First-principles data

Formula & Symmetry & Method & Remark & Incompressibility [GPa] & experiment \\
\hline
CdZn$_{5}$STe$_{5}$ & P3m1, no. 156 & Stillinger-Weber (force field) & - & 57 & - \\
In$_{3}$P$_{2}$As & P3m1, no. 156 & r²SCAN & - & 65 & - \\
wurtzite GaAs & P63mc & GGA-PBE & - & 61 & GaAs (F-43m): bulk modulus 74.8 GPa (single crystal, 300 K, from single-crystal elastic constants) \\
fcc palladium & - & r²SCAN & - & 186 & bulk modulus 195 GPa (fcc, 0 K) \\
Hf2NbO6 & P-3m1 & SevenNet-l3i5 (machine-learned potential) & - & 257 & - \\
Hf$_{2}$CSi & Pmc2$_{1}$, no. 26 & PET-OMAD-S (machine-learned potential) & - & 191 & - \\
MnB$_{2}$ZrO$_{6}$ & R$\bar{3}$, no. 148 & MACE-MPA-0 (machine-learned potential) & - & 139 & - \\
Ru-Pt-Ni-Al compound Ru$_{2}$PtNiAl$_{4}$ & P4/mmm, no. 123 & MACE-MPA-0 (machine-learned potential) & - & 198 & - \\
Cd3BeZnSeTe4 & C222 & PET-OMat-S (machine-learned potential) & - & 42 & - \\
Fe2MnNi & P2/m & MACE-MPA-0 (machine-learned potential) & not the ground state & 129 & - \\
Ba2ZrPbO6 & P4/mmm & GGA-PBEsol & - & 142 & - \\
Th-Rh compound ThRh$_{2}$ & Fd$\bar{3}$m, no. 227 & GGA-PBEsol & - & 184 & - \\